{"compound": "wurtzite AlN", "space_group": "P63mc", "system": "nearest-neighbor Ca_{Al}–Ca_{Al} pair, charge 0, spin 1, about C1 symmetry, nucleus: Al with 4 N at 1.84 to 1.89 Å, 1.84 Å from the atom with the most spin, mean of 2 alike", "method": "HSE06", "remark": "the isotropic part lacks core polarization", "a_iso(²⁷Al) [MHz]": -14.4, "axial part b of the aluminum-27 hyperfine interaction (A∥ = A_iso + 2b) [MHz]": 0.52}